{"formula": "Zr4CN3", "sg": "P4/mmm", "case": "S substituting for C, 1 in 4", "xc": "HSE", "substitution energy [eV]": 0.56}
{"formula": "Cu2C3S3", "sg": "#2", "case": "Sn-on-S substitution (site 2 of 3), 1 of 12 replaced", "xc": "r2SCAN+SOC", "remark": "doubtful: it includes the strain energy of another functional's geometry", "substitution energy [eV]": 1.46}
{"formula": "Zr2Ni2P3", "sg": "#2", "case": "Pd-on-Ni substitution (site 1 of 2), 1 of 8 replaced", "xc": "WC", "remark": "doubtful: it includes the strain energy of another functional's geometry", "substitution energy [eV]": 0.49}
{"formula": "Ti3Co2Pd2As4", "sg": "#6", "case": "Au-on-Pd substitution (10-fold site), 1 of 6 replaced", "xc": "LDA", "remark": "doubtful: it includes the strain energy of another functional's geometry", "substitution energy [eV]": 0.98}
{"formula": "Pt4S4SeTe3", "sg": "#8", "case": "Br-on-S substitution (site 1 of 3), 1 of 12 replaced", "xc": "PET-OMat-S+D3(BJ) (machine-learned potential)", "substitution energy [eV]": 0.50}
{"formula": "tetragonal Pt3Al", "sg": "#127", "case": "Sn-on-Pt substitution (site 3 of 3), 1 of 24 replaced", "xc": "vdW-DF3-opt2", "remark": "doubtful: it includes the strain energy of another functional's geometry", "substitution energy [eV]": -0.08}
{"formula": "SrP", "sg": "#189", "case": "Se-on-P substitution (site 1 of 2), 1 of 18 replaced", "xc": "r2SCAN+SOC", "remark": "doubtful: it includes the strain energy of another functional's geometry", "substitution energy [eV]": -0.44}
{"formula": "Pd3Al", "sg": "#140", "case": "Ge-on-Al substitution, 1 of 8 replaced", "xc": "r2SCAN+SOC", "remark": "doubtful: it includes the strain energy of another functional's geometry", "substitution energy [eV]": 0.88}